First-principles data

Calculations on trigonal ordered Cs$_{0.5}$Li$_{2.5}$Bi (#156) with hybrid DFT (HSE06) yield a lowest optical phonon frequency at Γ (imaginary shown as negative) of 23.35 cm-1.